DFT results

PET-OMAD-S (machine-learned potential) gives AgZr₂Al (space group P4/mmm) a bulk modulus B of 101 GPa.
GGA-PBEsol gives Y2Ga2Se (space group R-3m) a C44 of 61.34 GPa, a ħω_p (directional average) of 2.969 eV, a Drude ħω_p (ab-plane component) of 2.715 eV, an ω_p ∥ c of 3.422 eV, an orientation-averaged ρλ product of 31.54 10⁻¹⁶ Ω m² and a ρλ perpendicular to the c-axis of 38.20 10⁻¹⁶ Ω m².
vdW-DF gives HgPtCl₆ (space group C2/m) (-1.5% uniaxial strain along [001]) a volume of 26.8 Å³ per atom.
GGA-PBEsol predicts that MgAu3 (space group I4/mmm) has a density of states N(E) averaged over approximately E_F ± 0.2 eV of 0.299 states/eV per atom, an average electron speed at the Fermi level of 11.19 10⁵ m/s, a ħω_p (directional average) of 7.779 eV, a Drude ħω_p (ab-plane component) of 7.458 eV, an ω_p ∥ c of 8.385 eV and an orientation-averaged ρλ product of 9.548 10⁻¹⁶ Ω m².
r²SCAN gives FrRbAg2Te2 (space group P-3m1) a volume of 36.8 Å³ per atom.
MACE-MPA-0 (machine-learned potential) gives Mg₂PbGeAs₄ (space group I-4) a volume of 28.0 Å³ per atom.
LDA gives LiCuSc₂S₄ (space group I-42m) an isotropic shear modulus μ (Hill approximation) of 11.67 GPa, a Hill-averaged Young's modulus of 32.89 GPa, a C11 of 73.81 GPa, a C12 of 59.75 GPa and a C13 of 53.97 GPa.
r²SCAN+rVV10 predicts that BaPdIn (space group P-6m2) has a heat of formation of -0.60 eV atom⁻¹.